Calculated properties

According to r2SCAN, V_Ge near the SiO₂/Si₀.₅Ge₀.₅(001) interface with Si₀.₅Ge₀.₅ coherently strained to Si (distance into Si₀.₅Ge₀.₅ from interface 1: 2.1 Å, first coordination shell of 2 Ge and 2 Si) (remark: one site in one model; the defect moves or rebonds away from this site; includes a wider rearrangement of the stack; the carrier is trapped on other atoms nearby; its rebonding leaves an atom further out short of a bond; the same calculation in HSE06 missed its lab check) has an energy of the 0/-1 transition level relative to the valence-band edge of Si₀.₅Ge₀.₅ of 0.04 eV.